* cubic ordered Mg0.5Cd0.5Ti2O4 (F-43m): DFT-PBEsol atomic volume 11 Å³ per atom
* hexagonal Ge2Sb2Te5 (P-3m1): DFT (r2SCAN) (remark: doubtful: the gap is so narrow that the bands may be inverted) directionally averaged hole effective mass (harmonic mean) 0.029 mₑ